DFT results

At the B3LYP-D4/C-PCM with no outer waters level, aqueous [B(H2PO4)(OH)2] (trigonal planar, singlet, ligand bound by 1 phosphoryl O, protonated at phosphoryl O ×2; ligand, in any protonation state: phosphate) shows a bond length from B to the ligand's phosphoryl O of 1.408 Å and a B–OOH distance of 1.357 Å.